According to r2SCAN+D3(BJ)-ATM+SOC, a neutral As vacancy (site 2 of 2) in Ga2PAs (space group Cm) (32-atom cell, from the pure elements) (remark: doubtful: it includes the strain energy of another functional's geometry) has a defect formation energy of 3.98 eV.